We ran PBEsol on Y3PdAg2 (P4/mmm) (at 1.5 GPa) and found that its lowest ω_opt(Γ) (< 0 if imaginary) is 61.75 cm-1.

We ran r²SCAN on BeZnSe₂ (P4̄m2) and found that its lowest ω_opt(Γ) (< 0 if imaginary) is 104.0 cm-1, its average ε∞ is 5.971, its zero-frequency electronic refractive index (directional average) is 2.444 and its linear birefringence (e-ray index minus o-ray index) is 0.022.